crystal, symmetry, system, theory, result
ZrSnS₄, Pc, -, r2SCAN meta-GGA, hole mass (harmonic mean over directions) 0.645 m_e
AlN (aluminum nitride), -, "2D sheet, -0.8% in-plane biaxial strain", rev-vdW-DF2, electron affinity 2.7 eV